First-principles data

Compound	Case	Theory	Result
corundum (alumina)	W_i center, +1 charge state, S = 1/2, near-Ci symmetry	PBEsol on HSE06 geometries	integrated spin density summed over all Al sites 0.05 electrons; integrated spin density summed over all O sites 0.27 electrons; integrated spin density summed over all W sites 0.68 electrons
wurtzite aluminum nitride	V_Al center, -1 charge state, spin-1, near-Cs symmetry	DD-PBE0 on HSE06 geometries	integrated spin density summed over all Al sites 0.01 electrons; integrated spin density summed over all N sites 1.99 electrons